Calculated properties

RuNi2La8 (C2/m)
functional: r²SCAN
Drude plasma energy ħΩ_p: 1.79 eV
√⟨v_F²⟩: 2.00 ×10⁵ m/s
ρλ: 34.0 ×10⁻¹⁶ Ω m²
ωp,min: 1.69 eV
maximum plasma frequency: 1.98 eV
resistivity–mean free path product along the best axis: 29.1 ×10⁻¹⁶ Ω m²

Nb2Fe3Ga (P63/mmc)
functional: r²SCAN
Drude plasma energy ħΩ_p: 2.34 eV
√⟨v_F²⟩: 1.68 ×10⁵ m/s
ρλ: 17.3 ×10⁻¹⁶ Ω m²
ωp,min: 2.21 eV
maximum plasma frequency: 2.57 eV
resistivity–mean free path product along the best axis: 13.8 ×10⁻¹⁶ Ω m²

CoLa5Si2 (Pbam)
functional: r²SCAN
Drude plasma energy ħΩ_p: 2.04 eV
√⟨v_F²⟩: 2.56 ×10⁵ m/s
ρλ: 32.6 ×10⁻¹⁶ Ω m²
ωp,min: 1.80 eV
maximum plasma frequency: 2.37 eV
resistivity–mean free path product along the best axis: 25.8 ×10⁻¹⁶ Ω m²

Mn2Ca2C3 (C2/m)
functional: r²SCAN
Drude plasma energy ħΩ_p: 2.16 eV
√⟨v_F²⟩: 2.74 ×10⁵ m/s
ρλ: 30.5 ×10⁻¹⁶ Ω m²
ωp,min: 1.14 eV
maximum plasma frequency: 3.13 eV
resistivity–mean free path product along the best axis: 15.3 ×10⁻¹⁶ Ω m²

Ir2Ni4Ca (I4/mmm)
functional: r²SCAN
Drude plasma energy ħΩ_p: 3.80 eV
√⟨v_F²⟩: 3.37 ×10⁵ m/s
ρλ: 12.4 ×10⁻¹⁶ Ω m²
ωp,min: 2.99 eV
maximum plasma frequency: 5.05 eV
resistivity–mean free path product along the best axis: 8.17 ×10⁻¹⁶ Ω m²

ScCu4Si2 (P42/mnm)
functional: r²SCAN
Drude plasma energy ħΩ_p: 3.83 eV
√⟨v_F²⟩: 4.58 ×10⁵ m/s
ρλ: 16.5 ×10⁻¹⁶ Ω m²
ωp,min: 3.28 eV
maximum plasma frequency: 4.73 eV
resistivity–mean free path product along the best axis: 11.6 ×10⁻¹⁶ Ω m²

Ag3CuMg4 (P4/mmm)
functional: r²SCAN
Drude plasma energy ħΩ_p: 8.08 eV
√⟨v_F²⟩: 12.6 ×10⁵ m/s
ρλ: 9.80 ×10⁻¹⁶ Ω m²
ωp,min: 7.98 eV
maximum plasma frequency: 8.13 eV
resistivity–mean free path product along the best axis: 9.44 ×10⁻¹⁶ Ω m²

Fe4MnVSi2 (R-3m)
functional: r²SCAN
Drude plasma energy ħΩ_p: 1.94 eV
√⟨v_F²⟩: 2.20 ×10⁵ m/s
ρλ: 31.0 ×10⁻¹⁶ Ω m²
ωp,min: 1.25 eV
maximum plasma frequency: 2.21 eV
resistivity–mean free path product along the best axis: 24.8 ×10⁻¹⁶ Ω m²

Ta4AuSiC2 (P-6m2)
functional: r²SCAN
Drude plasma energy ħΩ_p: 3.70 eV
√⟨v_F²⟩: 4.52 ×10⁵ m/s
ρλ: 17.9 ×10⁻¹⁶ Ω m²
ωp,min: 2.92 eV
maximum plasma frequency: 4.03 eV
resistivity–mean free path product along the best axis: 14.8 ×10⁻¹⁶ Ω m²

Ga2InBa2 (C2/c)
functional: r²SCAN
Drude plasma energy ħΩ_p: 2.47 eV
√⟨v_F²⟩: 3.54 ×10⁵ m/s
ρλ: 31.6 ×10⁻¹⁶ Ω m²
ωp,min: 1.70 eV
maximum plasma frequency: 3.46 eV
resistivity–mean free path product along the best axis: 18.5 ×10⁻¹⁶ Ω m²

Co2CaP2 (I4/mmm)
functional: r²SCAN
Drude plasma energy ħΩ_p: 4.40 eV
√⟨v_F²⟩: 4.82 ×10⁵ m/s
ρλ: 12.9 ×10⁻¹⁶ Ω m²
ωp,min: 4.14 eV
maximum plasma frequency: 4.89 eV
resistivity–mean free path product along the best axis: 11.0 ×10⁻¹⁶ Ω m²

Al3TaTi2 (Cmmm)
functional: r²SCAN
Drude plasma energy ħΩ_p: 4.94 eV
√⟨v_F²⟩: 5.09 ×10⁵ m/s
ρλ: 10.7 ×10⁻¹⁶ Ω m²
ωp,min: 4.63 eV
maximum plasma frequency: 5.26 eV
resistivity–mean free path product along the best axis: 9.96 ×10⁻¹⁶ Ω m²

Ni4Mg5Y9 (P4/mmm)
functional: r²SCAN
Drude plasma energy ħΩ_p: 2.40 eV
√⟨v_F²⟩: 2.69 ×10⁵ m/s
ρλ: 26.1 ×10⁻¹⁶ Ω m²
ωp,min: 2.06 eV
maximum plasma frequency: 2.96 eV
resistivity–mean free path product along the best axis: 18.1 ×10⁻¹⁶ Ω m²

Ga3CuLa4 (P4/mmm)
functional: r²SCAN
Drude plasma energy ħΩ_p: 3.56 eV
√⟨v_F²⟩: 4.58 ×10⁵ m/s
ρλ: 21.1 ×10⁻¹⁶ Ω m²
ωp,min: 3.48 eV
maximum plasma frequency: 3.60 eV
resistivity–mean free path product along the best axis: 19.7 ×10⁻¹⁶ Ω m²

Sr3Ni2As3 (Cmcm)
functional: r²SCAN
Drude plasma energy ħΩ_p: 1.79 eV
√⟨v_F²⟩: 2.90 ×10⁵ m/s
ρλ: 51.5 ×10⁻¹⁶ Ω m²
ωp,min: 0.70 eV
maximum plasma frequency: 2.90 eV
resistivity–mean free path product along the best axis: 22.2 ×10⁻¹⁶ Ω m²

Sr2MnCmO6 (P21/c)
functional: r2SCAN+U
Drude plasma energy ħΩ_p: 2.26 eV
√⟨v_F²⟩: 2.90 ×10⁵ m/s
ρλ: 29.5 ×10⁻¹⁶ Ω m²
ωp,min: 2.21 eV
maximum plasma frequency: 2.32 eV
resistivity–mean free path product along the best axis: 28.6 ×10⁻¹⁶ Ω m²